Calculated properties

When Na2Li2OSe (R3m) is calculated with PBE+D3 (remark: doubtful: it includes the strain energy of another functional's geometry), the formation energy from the elements is -1.2 eV atom⁻¹.
We ran DFT (PBEsol) on AsCu3P (#187) and found that its formation energy from the elements is 0.2 eV atom⁻¹.
When ReSe4Ti (#187) is calculated with DFT (PBE) (remark: doubtful: it includes the strain energy of another functional's geometry), the formation energy from the elements is -0.5 eV atom⁻¹.
When ordered PbS0.375Se0.625 (#47) is calculated with MACE-MPA-0 (machine-learned potential), the formation energy from the elements is -0.6 eV atom⁻¹.